Calculated properties

Formula	Case	Functional	Remark	Log10 of the rate constant of the reaction from the adsorbed state in s⁻¹ (250 °C)
amorphous SiO2 with 4.1 OH/nm²	reaction O-H* + Ru(EtCp)(dmpd) → O-Ru(dmpd)* + EtCpH (Ru(EtCp)(dmpd) = (2,4-dimethylpentadienyl)(ethylcyclopentadienyl)ruthenium), 1.45 nm² surface unit cell, gas-phase pressure of 10 Pa	transition-state theory on ωB97M-V//r2SCAN+rVV10	r2SCAN+rVV10 missed its lab check on sticking probabilities; an approximate top, which may be no true saddle; one patch of a glass that a learned potential made; the saddle may be that of another motion; the slab has a lower form; with estimated vibrations	-2.5
amorphous Si3N4 with surface densities of 4.3 NH2 and 4.3 NH per nm²	reaction Mo(NMe2)4 → MoC8H24N4* (in which the surface's N-Si bond parts; Mo(NMe2)4 = tetrakis(dimethylamido)molybdenum), 1.16 nm² surface unit cell, gas-phase pressure of 10 Pa	transition-state theory on rev-vdW-DF2//r2SCAN+rVV10	this method missed its lab check on sticking probabilities; a structure isn't fully relaxed; its edge-sharing tetrahedra may be unusually reactive; one patch of a glass that a learned potential made; the adsorbed and transition states count from slightly different forms of the surface; the slab has a lower form; with estimated vibrations	-2.4